[PBE0-D3(BJ) on r²SCAN+rVV10 geometries] methylated silica glass (SiCOH) with equal numbers of methyl groups and Si atoms (simulation cell Si22C22O33H66), reaction Si-CH3 + H2 → Si-H + CH4 of one molecule with one Si-CH3 bond, site selected as typical, Si–C distance 1.84 Å, first shell of 3 O and 1 C for the attacked Si, 3 H and 1 Si for the leaving C, Si–C–neighbor angles 110°, 111°, 113° (remark: not checked against measurements; the glass is a bond-switching model): E(pre-reaction complex) − E(empty glass) − E(free molecule) = -0.03 eV
[r²SCAN+rVV10] amorphous Al2O3, reaction Al-O + H2S → Al-SH + H-O of one molecule with one Al-O bond, at one 1.75 Å bond picked as typical, with the attacked Al bonded to 4 O, and the leaving O to 3 Al at angles of 123° and 132° to the bond (remark: not checked against measurements; a learned potential made the glass; other bonds change too; the search is unsure in glasses with a metal): E(pre-reaction complex) − E(empty glass) − E(free molecule) = 2.30 eV
[PBE0-D3(BJ) on r²SCAN+rVV10 geometries] amorphous HfSiO4, reaction Si-O + H2 → Si-H + H-O of one molecule with one Si-O bond, at one 1.62 Å bond picked for a low transition state, with the attacked Si bonded to 4 O, and the leaving O to 1 Si and 2 Hf at angles of 98° and 155° to the bond (remark: not checked against measurements; a learned potential made the glass; the search is unsure in glasses with a metal): E(pre-reaction complex) − E(empty glass) − E(free molecule) = 0.17 eV
[rev-vdW-DF2 on r²SCAN+rVV10 geometries] porous organosilica glass (SiCOH) with Me/Si = 2/3 (simulation cell: Si27C18O45H54), reaction Si-CH3 + H2 → Si-H + CH4 of one molecule with one Si-CH3 bond, attack on Si bonded to 3 O and 1 C, cleaving one 1.84 Å bond to C that carries 3 H and 1 Si, at 109°, 111° and 112° to that bond, site chosen for low TS energy (remark: not checked against measurements; the glass is a bond-switching model): E(pre-reaction complex) − E(empty glass) − E(free molecule) = -0.08 eV
[r²SCAN+rVV10] amorphous SiBCN with 8 at.% H (Si28B24N54C8H10 model), reaction B-N + HF → B-F + H-N of one molecule with one B-N bond, single typical site: bond length 1.43 Å, B under attack with 3 N neighbors, departing N with 3 B neighbors and angles to the bond of 111° and 123° (remark: not checked against measurements; the glass is a bond-switching model; this glass's gap and easiest reactions may be those of defects): E(pre-reaction complex) − E(empty glass) − E(free molecule) = -0.88 eV
[r²SCAN on r²SCAN+rVV10 geometries] InGaZnO4 (amorphous), reaction Zn-O + H2O → Zn-OH + H-O of one molecule with one Zn-O bond, one reaction site chosen for a low transition state: 1.97 Å bond, attacked Zn 4-fold coordinated by O, leaving O linked to 2 Zn and 2 In, making angles of 84°, 113° and 166° with the bond (remark: not checked against measurements; a learned potential made the glass; other bonds change too; the search is unsure in glasses with a metal): E(pre-reaction complex) − E(empty glass) − E(free molecule) = -0.15 eV
[PBE0-D3(BJ) on r²SCAN+rVV10 geometries] Si30C10O55H30 supercell representing OSG (SiCOH) with 1 terminal methyl per 3 Si, reaction Si-CH3 + HCl → Si-Cl + CH4 of one molecule with one Si-CH3 bond, a single 1.84 Å bond, picked for its low product energy, between the attacked Si (bound to 3 O, 1 C) and the leaving C (bound to 3 H, 1 Si, angles to the bond 111°, 111°, 111°) (remark: not checked against measurements; the glass is a bond-switching model): E(pre-reaction complex) − E(empty glass) − E(free molecule) = -0.42 eV
[PBE0-D3(BJ) on r²SCAN+rVV10 geometries] MgAl2O4 (amorphous), reaction Mg-O + H2O → Mg-OH + H-O of one molecule with one Mg-O bond, for cleavage of one typical Mg–O bond of length 2.08 Å, Mg center bound to 5 O, departing O bound to 1 Al and 3 Mg, angles at O of 89°, 109° and 128° to the bond (remark: not checked against measurements; a learned potential made the glass; other bonds change too; the search is unsure in glasses with a metal): E(pre-reaction complex) − E(empty glass) − E(free molecule) = 0.38 eV